Relaxed structures from a DFT study of interstitial Zn in ScAl7N8 (Cm)

They can include metastable forms and reference structures, such as a clean host or a free molecule. Learned potentials proposed many of the starting structures, and made any amorphous part.

A periodic cell (Al28N32Sc4Zn, charge -2), relaxed in DD-RSH-CAM:
65
Lattice="-5.0116 6.3218 5.4805 5.0116 6.3218 -5.4805 -5.0257 6.3218 -5.484" pbc="T T T"
Al -0.002 11.057 -8.237
N -0.6 9.504 -7.38
Al -2.511 9.506 -7.282
Al -2.393 12.674 -7.308
N -0.491 12.676 -7.322
Zn -3.962 15.846 -5.675
N -2.776 6.381 -5.488
Al 0.007 6.405 -5.474
N 1.904 6.418 -5.523
Al -4.962 9.505 -5.459
Sc 0.075 9.508 -5.458
N 2.135 9.505 -5.501
N -2.781 12.64 -5.487
Al 0.005 12.605 -5.476
Sc -4.913 12.978 -5.458
Sc -4.907 18.675 -5.461
N -3.008 9.508 -5.438
N -5.518 7.923 -4.608
Al -2.404 7.925 -4.555
Al 2.642 7.91 -4.612
N -5.516 11.088 -4.609
Al -2.407 11.091 -4.554
Al -2.311 14.211 -4.599
N -0.531 7.868 -4.483
N -0.535 11.145 -4.481
N -6.06 14.177 -4.275
N -6.045 17.456 -4.282
Al -4.918 7.879 -2.855
Al -4.919 11.132 -2.854
N -3.048 4.75 -2.783
N -3.057 7.882 -2.78
N 2.028 7.927 -2.779
N -3.058 11.13 -2.779
Al -5.014 14.273 -2.758
N -3.046 14.26 -2.782
Al 0.054 7.945 -2.702
Al 0.056 11.066 -2.697
Al 0.005 4.813 -2.616
N 1.856 4.787 -2.57
N -5.376 9.505 -2.143
Al -7.216 9.506 -2.041
Al -2.542 9.506 -1.958
N -0.699 9.503 -1.995
Al -2.434 3.184 -1.86
N -0.623 6.395 -1.873
N -0.624 12.616 -1.871
N -0.55 3.185 -1.812
Al -2.495 6.34 -1.849
Al -7.402 12.661 -1.828
N -5.499 12.655 -1.838
Al -2.495 12.67 -1.846
N -7.104 9.498 -0.145
Sc -5.082 9.507 -0.063
N -3.111 6.266 -0.048
N -2.916 9.503 -0.011
Al -1.027 9.491 0.314
Al -2.368 4.78 0.867
Al -7.323 11.127 0.878
N -5.351 7.779 1.049
N -5.364 11.232 1.048
Al -2.822 11.223 1.05
Al -2.84 7.782 1.053
N -2.98 4.764 2.698
Al -5.008 7.876 2.869
N -3.158 7.904 2.917

A periodic cell (Al28N32Sc4Zn, charge -3, net moment 1 μB), relaxed in DD-RSH-CAM:
65
Lattice="-5.0116 6.3218 5.4805 5.0116 6.3218 -5.4805 -5.0257 6.3218 -5.484" pbc="T T T"
Al 0.035 11.082 -8.345
N -0.427 9.444 -7.625
Al 2.338 9.443 -7.479
Al -2.309 9.443 -7.443
N -0.5 12.636 -7.367
Al -2.393 12.615 -7.331
Al -2.517 15.764 -7.307
Sc -4.906 6.614 -5.463
N -2.079 9.438 -5.549
Sc -0.102 9.444 -5.544
N 2.023 9.447 -5.535
Sc -4.901 12.272 -5.465
N -2.751 12.64 -5.501
Al -4.973 15.766 -5.468
N -3.019 15.765 -5.45
Zn -3.944 9.443 -5.44
Al -2.312 7.81 -4.56
Al -2.308 11.076 -4.566
N -5.535 14.177 -4.631
Al -2.418 14.188 -4.557
N -5.535 17.354 -4.631
Al 2.109 7.728 -4.459
N -0.321 7.691 -4.436
N -0.336 11.196 -4.438
Al -4.991 7.955 -2.888
Al -4.997 10.937 -2.873
Al -4.978 14.128 -2.865
N 2.016 4.714 -2.787
N -3.114 4.764 -2.801
N -3.116 14.123 -2.801
Al 0.036 4.646 -2.665
N -2.99 7.867 -2.735
N -3.002 11.018 -2.743
Al -0.012 7.798 -2.611
N 1.838 7.845 -2.577
Al -0.01 11.088 -2.615
N -0.844 3.119 -1.972
N -0.633 6.212 -1.868
N -5.626 9.442 -1.938
N -5.515 12.574 -1.885
N -0.634 12.671 -1.87
Al -2.508 6.278 -1.832
Al -2.417 9.444 -1.845
N -0.538 9.445 -1.816
Al -7.407 12.596 -1.849
Al -2.511 12.606 -1.836
N -3.15 6.372 -0.053
N -3.153 12.51 -0.059
Al -5.039 6.372 -0.017
Sc -4.95 9.442 -0.013
N -2.891 9.443 -0.017
Al -5.041 12.513 -0.016
N -7.762 12.569 -0.019
Al -1.077 3.117 0.115
Al -2.389 7.845 0.863
Al -7.429 11.02 0.924
Al -2.39 11.043 0.863
Al -2.885 4.835 1.021
N -5.558 7.832 1.012
N -5.559 11.052 1.013
N -1.1 1.496 1.112
N -1.085 4.741 1.115
N -2.998 7.851 2.694
Al -4.979 7.915 2.813
N -3.172 4.721 2.899

A periodic cell (Al28N32Sc4Zn, charge -4), relaxed in DD-RSH-CAM with forces of up to 0.10 eV/Å left:
65
Lattice="-5.0116 6.3218 5.4805 5.0116 6.3218 -5.4805 -5.0257 6.3218 -5.484" pbc="T T T"
Al 0.1 11.077 -8.333
Al -2.23 9.417 -7.734
N -0.371 9.462 -7.64
Al 2.408 9.421 -7.312
Al -2.396 12.573 -7.305
N -0.501 12.606 -7.34
N -4.04 10.694 -5.949
Zn -3.111 9.041 -5.709
Sc -4.833 6.575 -5.489
Sc -0.355 9.404 -5.521
N 1.916 9.446 -5.473
Sc -4.877 12.41 -5.466
Al -0.022 12.639 -5.459
N -2.739 12.779 -5.484
Al -4.952 15.795 -5.472
N -3.002 15.765 -5.431
Al -2.5 11.088 -4.641
N -5.536 14.244 -4.597
N -5.49 17.379 -4.629
Al 2.379 7.881 -4.511
N -0.519 11.165 -4.472
Al -2.365 14.235 -4.52
N -0.421 7.663 -4.4
N -5.83 7.982 -4.396
Al -2.291 7.591 -4.304
N -5.926 11.005 -4.292
N 2.105 4.738 -2.915
N -3.117 11.062 -2.753
Al -4.926 14.155 -2.839
N -3.067 14.155 -2.77
N -3.048 4.705 -2.738
Al -5.01 7.907 -2.734
Al -5.049 11.021 -2.704
Al 0.01 11.072 -2.697
N -3.086 7.769 -2.591
Al 0.071 7.811 -2.643
N 1.937 7.855 -2.645
Al 0.2 4.627 -2.443
N -0.758 3.053 -1.897
N -0.618 6.271 -1.875
Al -2.422 9.447 -1.949
N -5.615 9.452 -1.85
Al -2.482 12.624 -1.861
N -0.601 12.633 -1.893
Al -2.48 6.206 -1.769
N -0.516 9.445 -1.848
Al -7.51 9.46 -1.792
N -5.521 12.639 -1.791
Al -7.424 12.69 -1.78
N -2.828 9.469 -0.092
N -3.105 6.255 -0.014
N -3.046 12.614 -0.046
Al -0.391 3.237 0.052
Sc -4.878 9.454 0.052
N -7.782 12.433 0.079
Al -4.959 12.531 0.073
Al -2.373 7.813 0.77
Al -2.337 11.081 0.801
Al -2.695 4.707 1.019
N -5.51 7.828 1.02
Al -7.348 10.941 1.002
N -5.474 11.042 1.098
N -2.988 7.803 2.509
Al -4.918 7.888 2.805
N -3.136 4.737 2.883

A periodic cell (Al28N32Sc4Zn, charge -2, net moment 2 μB), relaxed in DD-RSH-CAM:
65
Lattice="-5.0116 6.3218 5.4805 5.0116 6.3218 -5.4805 -5.0257 6.3218 -5.484" pbc="T T T"
Al 0.014 11.018 -8.301
N -0.597 9.505 -7.395
Al -2.494 9.505 -7.288
N -0.492 12.644 -7.335
Al -2.387 12.676 -7.307
N -2.784 6.331 -5.472
Al 0.023 6.428 -5.484
N 1.906 6.427 -5.529
Al -4.959 9.505 -5.466
Sc 0.062 9.505 -5.47
N 2.126 9.505 -5.501
Al 0.024 12.582 -5.484
N -2.785 12.679 -5.472
Sc -4.916 12.94 -5.465
Zn -3.909 15.831 -5.521
Sc -4.916 18.713 -5.465
N -3.006 9.505 -5.441
N -5.526 7.925 -4.619
Al -2.415 7.912 -4.55
Al 2.632 7.915 -4.609
N -5.525 11.085 -4.619
N -0.543 7.875 -4.472
Al -2.415 11.098 -4.55
N -0.543 11.135 -4.471
Al -2.223 14.193 -4.518
N -6.031 14.217 -4.362
N -6.034 17.439 -4.361
N -3.012 4.756 -2.759
Al -4.964 7.87 -2.849
N -3.105 7.861 -2.793
N 2.029 7.914 -2.784
Al -4.964 11.14 -2.849
N -3.105 11.149 -2.793
Al -4.997 14.314 -2.82
N -3.013 14.255 -2.76
Al 0.043 7.973 -2.673
Al 0.043 11.037 -2.672
Al 0.031 4.821 -2.61
N 1.882 4.787 -2.571
N -5.425 9.505 -2.124
Al -7.303 9.505 -1.963
Al -2.656 9.505 -1.998
N -0.833 9.504 -1.984
N -0.62 6.398 -1.875
N -0.62 12.612 -1.875
N -5.504 12.688 -1.856
Al -2.416 3.183 -1.848
N -0.528 3.183 -1.82
Al -2.497 6.346 -1.839
Al -7.399 12.656 -1.827
Al -2.497 12.664 -1.84
Sc -5.069 9.505 -0.054
N -3.104 6.262 -0.047
N -7.074 9.505 -0.02
N -2.944 9.505 -0.03
Al -1.036 9.507 0.105
Al -2.38 4.773 0.871
N -5.313 7.755 1.05
Al -2.817 7.793 1.036
Al -7.235 11.14 0.963
Al -2.82 11.218 1.037
N -5.311 11.255 1.05
N -2.983 4.775 2.696
Al -4.98 7.867 2.869
N -3.129 7.901 2.909

A periodic cell (Al28N32Sc4Zn, charge -2), relaxed in DD-RSH-CAM with forces of up to 0.13 eV/Å left:
65
Lattice="-5.0116 6.3218 5.4805 5.0116 6.3218 -5.4805 -5.0257 6.3218 -5.484" pbc="T T T"
Al -0.01 11.046 -8.255
N -0.601 9.505 -7.381
Al -2.506 9.505 -7.282
Al -2.393 12.676 -7.308
N -0.493 12.661 -7.326
Zn -3.923 15.828 -5.608
N -2.765 6.375 -5.489
Al 0.009 6.415 -5.469
N 1.9 6.419 -5.524
Al -4.968 9.505 -5.455
Sc 0.075 9.505 -5.462
N 2.132 9.505 -5.501
N -2.765 12.636 -5.488
Al 0.009 12.596 -5.469
Sc -4.9 12.976 -5.454
Sc -4.9 18.678 -5.454
N -3.013 9.505 -5.439
N -5.524 7.924 -4.603
Al -2.407 7.922 -4.558
Al 2.639 7.91 -4.612
N -5.524 11.086 -4.603
Al -2.407 11.089 -4.558
Al -2.291 14.202 -4.591
N -0.534 7.879 -4.466
N -0.534 11.131 -4.466
N -6.033 14.214 -4.314
N -6.034 17.44 -4.314
Al -4.931 7.87 -2.852
Al -4.93 11.141 -2.852
N -3.049 4.751 -2.781
N -3.072 7.873 -2.79
N 2.024 7.935 -2.774
N -3.072 11.138 -2.79
Al -5.022 14.286 -2.774
N -3.049 14.259 -2.781
Al 0.042 7.957 -2.676
Al 0.042 11.054 -2.676
Al 0.013 4.818 -2.614
N 1.866 4.787 -2.574
N -5.373 9.505 -2.135
Al -7.219 9.505 -2.024
Al -2.608 9.505 -1.976
Al -2.432 3.183 -1.862
N -0.622 6.395 -1.864
N -0.758 9.505 -1.941
N -0.622 12.615 -1.864
N -0.542 3.183 -1.815
Al -2.497 6.342 -1.846
Al -7.405 12.657 -1.828
N -5.505 12.671 -1.845
Al -2.497 12.669 -1.845
N -7.081 9.505 -0.128
N -3.111 6.27 -0.043
Sc -5.074 9.505 -0.049
N -2.931 9.505 -0.028
Al -1.023 9.505 0.173
Al -2.372 4.779 0.869
Al -7.302 11.13 0.89
Al -2.811 7.797 1.043
Al -2.812 11.214 1.043
N -5.355 7.768 1.052
N -5.355 11.243 1.052
N -2.987 4.753 2.707
Al -4.999 7.871 2.866
N -3.145 7.902 2.906

A periodic cell (Al28N32Sc4Zn, charge +1, atomic moments summing to 0.7 μB), relaxed in r2SCAN with forces of up to 0.11 eV/Å left:
65
Lattice="-5.0116 6.3218 5.4805 5.0116 6.3218 -5.4805 -5.0257 6.3218 -5.484" pbc="T T T"
Al 0.009 10.997 -8.237
N -0.631 9.459 -7.413
Al -2.512 9.464 -7.306
Al -2.418 12.626 -7.296
N -0.518 12.616 -7.323
Zn -3.924 14.855 -6.166
Al 0.03 6.322 -5.475
N 1.95 6.344 -5.473
Al -4.995 9.449 -5.463
N -3.044 9.466 -5.462
Sc -0.004 9.46 -5.486
N 2.063 9.457 -5.5
Al 0.045 12.566 -5.484
N -2.917 12.671 -5.47
Sc -5.013 18.875 -5.473
Al -2.475 7.853 -4.578
Al 2.552 7.909 -4.563
Al -2.462 11.063 -4.562
N -0.602 7.79 -4.522
N -5.609 7.936 -4.533
N -5.61 10.942 -4.524
N -0.588 11.122 -4.498
Al -2.254 14.133 -4.452
N -5.756 17.293 -4.455
N -5.847 14.219 -4.39
N -3.09 4.682 -2.78
Al -4.954 7.847 -2.797
N -3.078 7.846 -2.779
Al -0.058 7.834 -2.767
Al -4.94 11.085 -2.799
N -3.073 11.085 -2.771
N -3.073 14.215 -2.752
Al 0.025 4.732 -2.688
N 1.914 4.755 -2.656
N 1.952 7.928 -2.695
Al 0.015 11.058 -2.737
Al -5.008 14.224 -2.74
N -5.42 9.47 -2.043
Al -2.601 9.464 -1.957
Al -7.243 9.562 -2.008
Al -2.537 6.268 -1.874
N -0.672 6.28 -1.942
N -0.666 9.48 -1.876
N -0.635 12.601 -1.907
Al -2.45 3.139 -1.843
N -0.542 3.134 -1.821
Al -7.441 12.616 -1.816
N -5.531 12.617 -1.83
Al -2.51 12.632 -1.834
N -3.056 6.246 -0.026
Sc -0.06 6.338 0.004
N -7.421 9.461 -0.043
Sc -5.092 9.458 -0.017
N -2.882 9.458 -0.016
N -7.943 12.58 -0.002
Al -0.93 9.438 0.073
Al -2.459 4.695 0.905
Al -7.365 11.07 0.947
N -5.402 7.73 1.033
Al -2.687 7.779 1.023
Al -2.621 11.13 1.008
N -5.471 11.165 1.011
N -3.056 4.741 2.732
Al -4.971 7.847 2.833
N -3.105 7.858 2.851

A periodic cell (Al28N32Sc4Zn, charge -1, atomic moments summing to 0.5 μB), relaxed in r2SCAN with forces of up to 0.15 eV/Å left:
65
Lattice="-5.0116 6.3218 5.4805 5.0116 6.3218 -5.4805 -5.0257 6.3218 -5.484" pbc="T T T"
Al -0.026 11.072 -8.254
N -0.621 9.523 -7.401
Al -2.518 9.522 -7.298
Al -2.42 12.7 -7.315
N -0.517 12.687 -7.33
Zn -3.934 15.846 -5.564
N -2.826 6.351 -5.486
Al 0.005 6.431 -5.492
N 1.895 6.437 -5.531
Al -4.986 9.522 -5.475
N -3.034 9.524 -5.455
Sc 0.04 9.523 -5.477
N 2.108 9.521 -5.51
Al 0.006 12.615 -5.491
N -2.824 12.695 -5.49
Sc -4.954 12.934 -5.47
Sc -4.956 18.753 -5.47
N -5.554 7.949 -4.611
Al -2.447 7.931 -4.572
Al 2.603 7.934 -4.607
N -5.555 11.095 -4.612
Al -2.448 11.118 -4.571
Al -2.253 14.203 -4.554
N -0.574 7.881 -4.491
N -0.575 11.165 -4.491
N -6.018 14.24 -4.341
N -6.019 17.449 -4.339
Al -4.956 7.89 -2.854
Al -4.959 11.155 -2.854
N -3.071 4.765 -2.805
N -3.093 7.887 -2.796
N 1.981 7.953 -2.767
N -3.096 11.156 -2.795
Al -5.039 14.295 -2.774
N -3.073 14.283 -2.804
Al 0.012 7.969 -2.716
Al 0.008 11.076 -2.715
Al 0.011 4.828 -2.617
N 1.864 4.807 -2.587
N -5.418 9.522 -2.137
Al -7.267 9.525 -2.02
Al -2.624 9.522 -1.991
N -0.762 9.521 -1.952
Al -2.46 3.201 -1.868
Al -2.521 6.353 -1.856
N -0.646 6.412 -1.892
N -0.648 12.634 -1.891
N -5.532 12.68 -1.851
Al -2.523 12.692 -1.858
N -0.567 3.201 -1.828
Al -7.434 12.666 -1.832
N -7.119 9.523 -0.095
Sc -5.069 9.521 -0.068
N -3.115 6.286 -0.049
N -2.939 9.522 -0.042
Al -1.038 9.524 0.143
Al -2.409 4.785 0.873
Al -7.262 11.164 0.926
N -5.353 7.785 1.044
Al -2.814 7.82 1.028
Al -2.815 11.225 1.028
N -5.349 11.26 1.044
N -3.035 4.772 2.712
Al -5.002 7.895 2.863
N -3.148 7.914 2.893
